Computed values

* ZnMnBr4 (space group R-3m): r²SCAN+U+rVV10 ΔHf -1.11 eV/atom
* Rb2RhU3O12 (space group R-3m): r2SCAN ΔHf -2.68 eV/atom
* FrPb(CO3)F (space group P-6m2): r2SCAN ΔHf -1.89 eV/atom
* (NHXeSF5)(AsF6) (space group P-1): r²SCAN+rVV10 ΔHf -1.59 eV/atom